Computed values

Calculations on ruthenium impurity at the CSL Σ9 (221)[1-10] symmetric tilt boundary in fcc iridium (area per solute atom of 0.89 nm²) with r²SCAN (remark: not checked against measurements) yield a surface binding energy of the solute relative to a substitutional site in bulk Ir, negative for binding, at the most stable site on either fracture surface of -0.13 eV.